Hf2NbC3 (P-3m1), (10-10) surface, 5.6 Å film by PBEsol -> E_surf 3.77 J/m²